Calculated properties

β-Ga2Se3 (Cc)
functional: r²SCANh
calculated energy band gap: 2.20 eV
measured: band gap = 2.04 eV (β, 77 K, indirect, electroabsorption)

A15 V$_3$Co, (100) surface, nonmagnetic calculation
functional: r2SCAN
γ$_{surf}$: 3.20 J/m^2

Bi5Ir2O12 (C2/m)
functional: r2SCAN
bulk modulus B$_0$: 120 GPa

Ge1 Mg1 O6 Te1 (#163), (0001) surface
functional: r2SCAN
remark: may be polar
γ$_{surf}$: 2.33 J/m^2

As1 In2 P1 (#115), $\mathrm{Na_{i}}$ center
functional: a hydrogen-like model (on r²SCAN+rVV10's band mass)
remark: a hydrogen-like estimate
donor energy level below the bottom of the conduction band: 0.00 eV
deepest defect level measured from the nearest band edge: 0.00 eV

Si1 Ti5 (#155)
functional: r2SCAN
formation energy from the elements: -0.30 eV/atom

Ra2Ge (Fm-3m)
functional: r2SCAN
bulk modulus B$_0$: 20 GPa

AuIn5Se8 (Cmm2), no spin
functional: r²SCAN+rVV10
volume per atom: 28.0 Å3/atom

Au1 B24 O48 Sc7 (#5)
functional: r2SCAN
bulk modulus B$_0$: 69 GPa

Bi2Au4O5 (Pnna), (110) surface
functional: r2SCAN
γ$_{surf}$: 0.55 J/m^2

Heusler MgNi$_2$Sb
functional: PBEsol
shear modulus G: 46 GPa
Young modulus: 123 GPa

Ir2 Mo1 (#62), $\mathrm{V_{Ir}}^{0}$ center, Ir-rich
functional: r2SCAN
formation energy E$_f$: 2.88 eV